Bi2IrO5 (Immm, orthorhombic)
functional: r2SCAN+rVV10
crystallographic density Dx: 11.00 g/cc
energy relative to competing phases: 173 meV per atom
cohesive energy: 4.41 eV/atom
density of states at the Fermi level: 0.23 per eV per atom

AlWN3 (R-3, rhombohedral)
functional: r2SCAN
crystallographic density Dx: 8.20 g/cc
energy relative to competing phases: 174 meV per atom
cohesive energy: 5.95 eV/atom

BaV10O17 (C2/c, monoclinic)
functional: r2SCAN+U
crystallographic density Dx: 5.03 g/cc
energy relative to competing phases: -3 meV per atom

MgS (F-43m, cubic)
functional: r2SCAN
crystallographic density Dx: 2.06 g/cc
energy relative to competing phases: 31 meV per atom
cohesive energy: 3.98 eV/atom
experimental value: MgS (Fm-3m): cohesive energy = 185 kcal/mol (298 K); MgS (NaCl type, Fm-3m): density = 2.66 g/cm³

KMnO2 (I-42d, tetragonal)
functional: r2SCAN
crystallographic density Dx: 3.62 g/cc
energy relative to competing phases: 118 meV per atom
cohesive energy: 4.32 eV/atom

Sn2(PO4)F (P-1, triclinic)
functional: r2SCAN+rVV10
crystallographic density Dx: 4.61 g/cc
energy relative to competing phases: 17 meV per atom
cohesive energy: 4.94 eV/atom

Zr2PtSb4 (P21/m)
functional: r2SCAN+rVV10
crystallographic density Dx: 8.98 g/cc
energy relative to competing phases: 89 meV per atom
cohesive energy: 4.85 eV/atom
density of states at the Fermi level: 0.32 per eV per atom

Cu3SnO5 (Pna21)
functional: r2SCAN+U
crystallographic density Dx: 6.51 g/cc
energy relative to competing phases: 82 meV per atom